DFT results

Compound, Symmetry, Method, Formation energy from the elements [eV/atom]
LaReSi, "P4/nmm, tetragonal", PBE, -0.41